Simulation summary

## dried amorphous SiO<sub>2</sub> surface exposing strained Si sites (free OH density 1.4 nm⁻²), reaction O-H* + Ru(tmm)(CO)3 → O-Ru(CO)3(tmm·H)* (Ru(tmm)(CO)3 = tricarbonyl(trimethylenemethane)ruthenium) at a full inhibitor layer of butanethiol (bound by BuSH → C4H9S* + H*; 0.7 per nm²), 10 Pa gas pressure, 1.45 nm² cell
transition-state theory on optB88-vdW//r2SCAN+rVV10 results
remark: not checked against measurements; from a constrained structure, not a true saddle; one patch of a glass that a learned potential made; the product can fall back, so it assumes a further step that takes 1 s; the slab has a lower form; the true top may be higher; with estimated vibrations
log10 of the net rate per site in s⁻¹, ignoring competing reactions (150 °C): -4.2
log10 of the net rate per site in s⁻¹, ignoring competing reactions (250 °C): -4.4
log10 of the net rate per site in s⁻¹, ignoring competing reactions (350 °C): -5.8

## amorphous HfO2 with 6.7 OH per nm², reaction O-H* + Y(MeCp)3 → O-Y(MeCp)2* + MeCpH (Y(MeCp)3 = tris(methylcyclopentadienyl)yttrium) at a full inhibitor layer of (dimethylamino)trimethylsilane (bound by SiMe3(NMe2) + H* → SiC3H9* + C2H7N; 2.5 per nm²), 1.19 nm² cell, gas at 10 Pa
transition-state theory on optB88-vdW//r2SCAN+rVV10 results
remark: not checked against measurements; a surface atom is drawn up, over an unknown barrier; an unconfirmed saddle; one patch of a glass that a learned potential made; with estimated vibrations
log10 of the net rate per site in s⁻¹, ignoring competing reactions (150 °C): -16.6
log10 of the net rate per site in s⁻¹, ignoring competing reactions (250 °C): -14.0
log10 of the net rate per site in s⁻¹, ignoring competing reactions (350 °C): -12.3

## bare (110) face of tungsten, reaction [C7H5O2]* + HfCl4 → Cl* + [C7H5O2]HfCl3* at a full inhibitor layer of benzoic acid (bound by PhCOOH → C7H5O2* + ½ H2; 2.0 per nm²), 10 Pa gas pressure, 1.48 nm² cell
transition-state theory on rev-vdW-DF2//r2SCAN+rVV10 results
remark: not checked against measurements; a higher saddle may lie on the way; from a constrained structure, not a true saddle; the constraint may raise the top; the product can fall back, so it assumes a further step that takes 1 s; with estimated vibrations
log10 of the net rate per site in s⁻¹, ignoring competing reactions (150 °C): -9.6
log10 of the net rate per site in s⁻¹, ignoring competing reactions (250 °C): -10.5
log10 of the net rate per site in s⁻¹, ignoring competing reactions (350 °C): -11.0

## bare (111) face of copper, reaction Ru(dmpd)2 → Ru(dmpd)* + dmpd* (Ru(dmpd)2 = bis(2,4-dimethylpentadienyl)ruthenium), 10 Pa gas pressure, 1.48 nm² cell
transition-state theory on r2SCAN+rVV10 results
remark: this method missed its lab check on sticking probabilities; crowded by its periodic images; from a constrained structure, not a true saddle; the product can fall back, so it assumes a further step that takes 1 s; with estimated vibrations
log10 of the net rate per site in s⁻¹, ignoring competing reactions (150 °C): -3.9
log10 of the net rate per site in s⁻¹, ignoring competing reactions (250 °C): -2.9
log10 of the net rate per site in s⁻¹, ignoring competing reactions (350 °C): -3.0
log10 of the net rate per site in s⁻¹, ignoring competing reactions (450 °C): -4.3

## clean (100) surface of TiN, reaction Ru(cymene)(chd) → Ru(chd)* + cymene* (Ru(cymene)(chd) = (1,3-cyclohexadiene)(p-cymene)ruthenium) at a full inhibitor layer of acetylacetone (enol) (bound by Hacac → C5H7O2* + ½ H2; 3.4 per nm²), less one molecule per cell,, 10 Pa gas pressure, 1.78 nm² cell
transition-state theory on rev-vdW-DF2//r2SCAN+rVV10 results
remark: not checked against measurements; from a constrained structure, not a true saddle; its electronic state is in doubt; the final products' energy is unknown; with estimated vibrations
log10 of the net rate per site in s⁻¹, ignoring competing reactions (150 °C): -61.0
log10 of the net rate per site in s⁻¹, ignoring competing reactions (250 °C): -49.8
log10 of the net rate per site in s⁻¹, ignoring competing reactions (350 °C): -42.2